Calculated properties

| Crystal | Space group | System | Functional | Remark | Result |
|---|---|---|---|---|---|
| wurtzite ZnO | - | defect pair of sodium substituting for zinc and fluorine substituting for oxygen (Na_Zn–F_O), charge 0, Cs symmetry, atom: the defect's Na, with 3 O and 1 F as neighbours | r2SCAN meta-GGA | - | on-site force constant (stiffest axis, with all other atoms held) 7.18 eV/Å²; on-site force constant (middle axis, with all other atoms held) 6.43 eV/Å²; on-site force constant (softest axis, with all other atoms held) 5.61 eV/Å² |
| step Ru(acac)2(CO)2* → Ru(acac)(CO)2* + acac* on an Ru(0001) slab carrying 3.8 preadsorbed NH per nm² | - | 1.59 nm² cell, acac: acetylacetonate | r2SCAN+rVV10//rev-vdW-DF2 | the same calculation in rev-vdW-DF2 missed its lab check on clean surfaces' barriers; DFT didn't follow the whole path; the clean surface's value is doubtful | energy of the transition state less that on the clean surface, both relative to the gas 0.82 eV |
| transition state of the gas-phase reaction CoCp(CO)2 + Si(OH)(OSiH3)3 → Co(OH)(CO)2 + Si(OSiH3)3(cyclo[CHCHCHCHCH]) | - | singlet path; second reactant: a molecular model of a lone silanol; surface modeled: silica | ωB97X-D3(BJ) | another of the model's groups binds in the highest saddle, which may lie too low | Co-C distance (breaking bond) 2.05 Å; Co-C Mayer bond order (breaking bond) 0.57; Si-O distance (breaking bond) 1.80 Å; Si-O Mayer bond order (breaking bond) 0.86; Co-O distance (forming bond) 1.91 Å; Co-O Mayer bond order (forming bond) 0.48 |
| zinc-blende ZnS | - | magnesium in an interstitial position (Mg_i), μ_i = μ_i(pure element) for every species | r2SCAN with HSE06 band edges | a lower state may be missing; not checked against measurements | formation energy with Fermi level in mid gap 0.76 eV; most stable charge with Fermi level in mid gap 2 e |
| bare Cu(110) slab | - | surface Cu atom (bonded to H and 7 Cu, and to Si of the adsorbate; 0.1 Å above the adsorbate-free surface's top heavy atom; one of 2 alike) beside the adsorbed product of the step SiH2Cl2 → SiH2Cl* + Cl*, 0.93 nm⁻² coverage | PBEsol ΔSCF on r2SCAN+rVV10 geometries | its lab check passed, but had no case like this; the product may have lower forms | core-level Cu 2p3/2 binding energy (from the Fermi level, calibrated to one measured line) 933.07 eV; core-level Cu 2p3/2 binding-energy shift (relative to the substrate's own line) 0.26 eV |
| dried amorphous SiO2, with strained, exposed Si and 1.4 free OH per nm² | - | reaction O-H* + WF6 → O-WF5* + HF (first ligand exchange), slab area 1.45 nm² per cell | RPBE//r2SCAN+rVV10 | not checked against measurements; may bind too strongly, as part of the slab is held; one patch of a glass that a learned potential made | adsorption energy before reaction (negative if bound) 0.38 eV |
| the reaction SiH3Cl* → SiH2Cl* + H* on Si-terminated Mo3Si(110) precovered with 8.9 Si per nm² | - | 1.35 nm² cell | rev-vdW-DF2 | this method missed its lab check on clean surfaces' barriers; it binds differently on the clean surface | energy of the transition state less that on the clean surface, both relative to the gas 1.46 eV |
| Si(111) with a full layer of Cl, one on each top Si atom | - | etch step H(g) → H (on the site's own Si), with the surface's Si-Si (the named bond) parted (the first reaction of H• near the Si-Si back bond of (*Si)2SiCl2; once the site has reacted with 1 Cl2), 1.15 nm^2 surface supercell | transition-state theory on HSE06-D3(BJ)//r2SCAN+rVV10 with a ωB97M-V cluster correction | r2SCAN+rVV10 missed its lab check on barriers; an adsorbed atom starts beneath the surface; another bond may react more easily; includes the strain of a crowded layer; semilocal DFT tends to lower or remove radicals' barriers | log10 of the rate of crossing the barrier in s⁻¹ (from the gas at 1 Torr, per free site, 25 °C) 0.5; log10 of the rate of crossing the barrier in s⁻¹ (from the gas at 1 Torr, per free site, 250 °C) 2.6; log10 of the rate of crossing the barrier in s⁻¹ (from the gas at 1 Torr, per free site, 600 °C) 3.7 |
| HCOOH adsorbed on Ir(111) precovered with 2.9 CH2CHCH2 per nm² | - | 1.03 nm² cell | rev-vdW-DF2 | this method missed its lab check on clean surfaces | adsorption energy (negative if bound) -0.64 eV; change in adsorption energy from the clean surface (positive if weaker) 0.10 eV |
| amorphous indium-zinc oxide (1:5 In:Zn) | - | Zn atom (bonded to 4 O; 3.52 Å from the defect) at an O vacancy with one H 2.7 Å away (charge -1; as H on metal; the missing O was bonded to 4 Zn; the metals nearest to the vacant site are Zn at 1.6 Å, Zn at 1.7 Å, Zn at 1.7 Å, Zn at 2.8 Å and Zn at 3.1 Å) | r2SCAN meta-GGA | such values missed their lab check; a learned potential made the glass; metals trap two of the electrons, and in HSE06 such forms are almost never as stable as charge +1 | quadrupole coupling C_Q of ⁶⁷Zn 16.9 MHz; field-gradient asymmetry η 0.46 |
| 4H-SiC | P63mc, hexagonal | defect pair of phosphorus substituting for silicon and oxygen substituting for carbon (P_Si–O_C), 4H polytype, charge +2, Cs symmetry, local vibrational mode: the only one, mostly of atoms other than the defect's P and O, in a phonon gap | HSE06 at r2SCAN's lattice | its lab check passed, but had no case like this | harmonic wavenumber 725 cm-1 |
| Al3Sc intermetallic | Pm-3m, cubic | defect pair of an aluminum vacancy defect and carbon in an interstitial position (Vac_Al–C_i) | RPBE | not checked against measurements | formation energy relative to that of C's most stable site (extreme Al-rich limit, where a native defect costs no energy) 1.34 eV; formation energy relative to that of C's most stable site (extreme Sc-rich limit, where a native defect costs no energy) 0.59 eV; formation energy relative to that of C's most stable site (chemical potentials midway between their two extremes) 0.97 eV |
| ZnTe:Sb (F-43m, N_Sb = 2.8×10²⁰ cm⁻³, 1.56% of Te sites) | - | neutral dopants in a periodic supercell, lattice constants fixed at the undoped r2SCAN+rVV10 values, without SOC | r2SCAN meta-GGA | not checked against measurements | shift of the valence band edge on doping (aligned at the host's cores) 0.111 eV; spectral weight kept by the valence band edge 80 %; share of the valence band edge on Sb 11 %; shift of the conduction band edge on doping (aligned at the host's cores) 0.029 eV; spectral weight kept by the conduction band edge 99 %; share of the conduction band edge on Sb 0.5 % |
| interstitial Ir in amorphous CaMgSi2O6 | - | net charge +3, Fermi energy at midgap, cell average over ground-state sites | r2SCAN meta-GGA | not checked against measurements; a learned potential made the glass | solution energy (against bulk Ir) 5.07 eV; solution energy (against a free Ir atom) -2.04 eV |
| surface-fluorinated bixbyite Y2O3(111) (3.1 F_br/nm²) | - | surface O atom (bonded to H and 3 Y; 0.5 Å below the adsorbate-free surface's top heavy atom) beside reacted acetic acid (split into C2H3O2 (on Y) and H (on O)), 0.52 nm⁻² coverage | r2SCAN ΔSCF on r2SCAN+rVV10 geometries | its lab check passed, but had no case like this; other products may be lower | core-level O 1s binding energy (from the vacuum level of the adsorbate-free surface, calibrated to one measured line) 536.68 eV; core-level O 1s binding-energy shift (relative to the substrate's own line) 2.70 eV; initial-state part of the O 1s shift (relative to the substrate's own line) 1.44 eV; final-state (screening) part of the O 1s shift (relative to the substrate's own line) 1.26 eV |
| Al3Ir intermetallic | P63/mmc, hexagonal | self-supporting film (orientation (11-20), thickness 1.49 nm), conduction along [1-100] at 300 K, 7 atomic planes thick | RPBE on rescaled r2SCAN geometries | not checked against measurements | ballistic conductance per width 6.89 G₀/nm; ballistic conductance per cross-sectional area 0.353 ×10¹⁵ S/m²; ratio to the bulk's ballistic conductance per area 1.39; ratio to the bulk's conductivity (at the same constant relaxation time) 1.37 |
| AlAs | F-43m | C on As's site at the Al core of the 30° Shockley partial, Burgers vector 1/6⟨112⟩, line along ⟨110⟩, glide plane (111), core structure: glide set, with its core atoms paired along the line, one defect per 16.1 Å of line | dielectric-dependent r2SCAN hybrid on r2SCAN geometries | the same calculation in r2SCAN missed its lab check in Si; includes the potential of a charged line, which depends on the cell | binding energy to the dislocation (positive if they attract, Fermi level at mid-gap, charge +1 at the core and -1 in the bulk) 0.67 eV |
| rutile TiO2 | P42/mnm, tetragonal | palladium substituting for titanium (Pd_Ti), charge +2, spin 1, about Cs symmetry, nucleus: Ti with 6 O at 1.81 to 2.14 Å, 2.14 Å from the atom with the most spin | DD-PBE0 on HSE06 geometries | not checked against measurements; a lower, rearranged state exists | quadrupole coupling eQVzz/h of ⁴⁷Ti 18.9 MHz |
| Pt | Fm-3m, cubic | close-packed B-type step (triangular microfacet) on the (111) surface, 11-fold coordinated Pt atom (neighbors within 3.32 Å) on the stepped (553) surface with 10.4 Å wide terraces and unreconstructed single-layer steps | DFT (PBEsol) | - | outward displacement from the bulk site (normal to the vicinal surface) 0.16 Å; mean change in its bond lengths from the bulk 0.8 %; centre of its occupied d states (relative to the Fermi level) -3.06 eV |
| gaseous ZnCl2(AsH3) | - | name: (arsine)dichlorozinc | binary-encounter-Bethe (BEB) theory on G0W0 levels//ωB97X-D3(BJ) | this method missed its lab check | peak total electron-impact ionization cross section 14.9 Å² |
| gaseous Zr(OMe)3(OSiMe3) | - | name: trimethoxo(trimethylsiloxo)zirconium | ωB97M-V//ωB97X-D3(BJ) | not checked against measurements; the ion is at best metastable | adiabatic electron affinity -0.38 eV; anion vertical detachment energy 0.96 eV |
| hydroxylated monoclinic HfO2(-111), with 2.3 terminal OH and 2.3 bridging OH per nm² | - | band of the antisymmetric Si-C stretch of CH3 bonded to Si (mixed with the rock of CH3 bonded to Si; 2 modes per cell) at the reacting site after the step O-H* + SiMe3(NMe2) → O-SiMe3* + HNMe2, 1.3 nm² cell | rev-vdW-DF2 | such values missed their lab check in r2SCAN+rVV10; the product may have lower forms | harmonic wavenumber (intensity-weighted mean) 667 cm-1 |
| MgO | Fm-3m | Ni on Mg's site, net spin 1 μB at charge +1 and 2 μB at charge 0 | DD-r2SCAN | - | mass-weighted displacement ΔQ between the charge states (+1/0) 1.59 amu^½ Å; largest displacement of an atom between the charge states (+1/0) 0.17 Å |
| θ-Al2O3 | C2/m | S on O's site next to a vacancy of O, in the lowest form on its migration path | DD-r2SCAN | not checked against measurements | lowest principal value of the elastic dipole (positive if it expands the crystal) (charge 0) 6.9 eV; middle principal value of the elastic dipole (positive if it expands the crystal) (charge 0) 7.5 eV; highest principal value of the elastic dipole (positive if it expands the crystal) (charge 0) 21.9 eV |